ordered AlP0.625Sb0.375 (Amm2, orthorhombic), neutral vacant P site (Va_{P}) (site 1 of 4), 32-atom cell, from the pure elements / DFT-r2SCAN / E_form: 4.5 eV
In5Al2As7 (I-4m2, tetragonal), neutral As on the In site (As_{In}) (site 1 of 3), 28-atom cell, from the pure elements / DFT (LDA) (remark: doubtful: it includes the strain energy of another functional's geometry) / E_form: 1.7 eV
Y3CuGa2Al3 (P31m, trigonal), neutral Y on the Ga site (Y_{Ga}), 27-atom cell, from the pure elements / DFT-PBEsol / E_form: 3.6 eV
ZrTa2Nb3 (P4/mmm, tetragonal), neutral N interstitial (N_{i}), 24-atom cell, from the pure elements / r²SCAN+SOC (remark: doubtful: it includes the strain energy of another functional's geometry) / E_form: -3.7 eV
Ba3SSe2 (P-3m1), neutral Se vacancy, 24-atom cell, from the pure elements / DFT-PBEsol / E_form: 4.3 eV
ordered HfTa0.5Nb0.5C2 (R-3m, rhombohedral), neutral vacant Ta site (Va_{Ta}), 32-atom cell, from the pure elements / DFT-PBEsol / E_form: 7.2 eV
Au3Bi5Sb (P31m, trigonal), neutral vacant Bi site (Va_{Bi}) (3-fold site), 27-atom cell, from the pure elements / SevenNet-l3i5 (machine-learned potential) / E_form: 0.3 eV
SrBiBS4 (P-1, triclinic), neutral S on the Bi site (S_{Bi}), 28-atom cell, from the pure elements / MS0 (remark: doubtful: it includes the strain energy of another functional's geometry) / E_form: 1.8 eV
Ag7Cu (P4/mmm, tetragonal), neutral vacant Cu site (Va_{Cu}), 32-atom cell, Cu-rich / MACE-MPA-0 (machine-learned potential) / E_form: 0.4 eV
Sc8As3Te4S (R-3m, rhombohedral), neutral vacant Sc site (Va_{Sc}) (next to 3 As and 3 Te), 32-atom cell, from the pure elements / DFT-PBEsol / E_form: 2.4 eV
Fe5Co4Ni (P4/m, tetragonal), neutral Ni on the Co site (Ni_{Co}), 30-atom cell, from the pure elements / PET-OMat-S (machine-learned potential) / E_form: 0.3 eV
ordered In0.375Ga0.625P0.75As0.25 (R3m, rhombohedral), neutral vacant In site (Va_{In}) (site 2 of 3), 48-atom cell, from the pure elements / DFT-r2SCAN / E_form: 4.0 eV
ordered In0.75Al0.25As (Amm2, orthorhombic), neutral In on the Al site (In_{Al}), 32-atom cell, from the pure elements / DFT-r2SCAN / E_form: 0.3 eV
Ta3Mo3Al2C4 (P-3m1, trigonal), neutral vacant Mo site (Va_{Mo}) (3-fold site), 48-atom cell, from the pure elements / DFT-HSE06 (remark: doubtful: it includes the strain energy of another functional's geometry) / E_form: 1.2 eV
InPO4 (I4_1/amd, tetragonal), neutral vacant In site (Va_{In}), 36-atom cell, from the pure elements / r²SCAN+D3(BJ)-ATM (remark: doubtful: it includes the strain energy of another functional's geometry) / E_form: 10.3 eV
Fe6Co3PtNi2 (Imm2, orthorhombic), neutral Pt on the Co site (Pt_{Co}) (site 3 of 3), 36-atom cell, from the pure elements / DFT-PBEsol / E_form: -0.4 eV
Rb2LaBiSe4 (P2/m, monoclinic), neutral Rb on the La site (Rb_{La}), 32-atom cell, from the pure elements / r²SCAN+D3(BJ) / E_form: 6.2 eV
Hf6C5 (R-3m, rhombohedral), neutral vacant Hf site (Va_{Hf}) (site 3 of 3), 33-atom cell, C-rich / AM05 (remark: doubtful: it includes the strain energy of another functional's geometry) / E_form: 4.4 eV
Zr3Ti4As4 (Immm, orthorhombic), neutral interstitial Zr (Zr_{i}), 33-atom cell, from the pure elements / r²SCAN+D3(BJ) / E_form: 2.8 eV
In6AlAs2Sb5 (Cm), neutral In vacancy (site 3 of 6), 42-atom cell, from the pure elements / rev-vdW-DF2 (remark: doubtful: it includes the strain energy of another functional's geometry) / E_form: 1.6 eV
Mo6PtAl (P-4m2, tetragonal), neutral Mo on the Al site (Mo_{Al}), 32-atom cell, from the pure elements / r²SCAN+D3(BJ)-ATM / E_form: 1.4 eV
Fr2AgSbCl6 (Fm-3m, cubic), neutral vacant Fr site (Va_{Fr}), 30-atom cell, from the pure elements / DFT-r2SCAN / E_form: 4.4 eV
LiAgCl2 (I-42d, tetragonal), neutral vacant Li site (Va_{Li}), 32-atom cell, from the pure elements / vdW-DF-cx (remark: doubtful: it includes the strain energy of another functional's geometry) / E_form: 4.0 eV
Sr3Mn2FeO9 (P3m1, trigonal), neutral vacant Mn site (Va_{Mn}) (site 1 of 2), 45-atom cell, from the pure elements / r²SCAN+rVV10 (remark: doubtful: it includes the strain energy of another functional's geometry) / E_form: 7.7 eV
ordered AuBr0.5I0.5 (Cmme, orthorhombic), neutral interstitial I (I_{i}), 32-atom cell, from the pure elements / r²SCAN+D3(BJ)+SOC (remark: doubtful: it includes the strain energy of another functional's geometry) / E_form: 1.1 eV
Ba3Ti2MnO9 (P-3m1, trigonal), neutral Mn on the Ti site (Mn_{Ti}), 45-atom cell, from the pure elements / r²SCAN+rVV10 (remark: doubtful: the cells may differ in a second way, such as a distortion that only some of them made, so their differences needn't come from the stated change) / E_form: 4.6 eV
HfPd4Te5Se5 (P3m1, trigonal), neutral vacant Te site (Va_{Te}) (site 3 of 5), 45-atom cell, from the pure elements / DFT-HSE06 (remark: doubtful: it includes the strain energy of another functional's geometry) / E_form: 0.5 eV
HfTiGe (P4/nmm, tetragonal), neutral O interstitial (O_{i}), 24-atom cell, from the pure elements / BLYP (remark: doubtful: it includes the strain energy of another functional's geometry) / E_form: -4.1 eV
TaRuRh2 (P4/mmm), neutral H interstitial, 32-atom cell, from the pure elements / TM (remark: doubtful: it includes the strain energy of another functional's geometry) / E_form: -0.3 eV
Pb6S2SeTe3 (C2, monoclinic), neutral vacant Te site (Va_{Te}) (site 1 of 3), 36-atom cell, from the pure elements / vdW-DF2 (remark: doubtful: it includes the strain energy of another functional's geometry) / E_form: 1.6 eV
Ti6Sn2O (Fm-3m, cubic), neutral interstitial Ti (Ti_{i}), 36-atom cell, from the pure elements / DFT-PBEsol / E_form: 4.0 eV
Ti2ZnAl (P4/mmm, tetragonal), neutral vacant Al site (Va_{Al}), 32-atom cell, from the pure elements / r²SCAN+D3(BJ) / E_form: 3.3 eV